Calculated properties

Crystal	Symmetry	System	Theory	Shortest B–As bond length, q = 0 [Å]	Shortest B–As bond length, q = -3 [Å]
As1 Ge1 Se1	Pnna	B at an interstitial site (B_i)	DD-RSH-CAM	2.05	2.07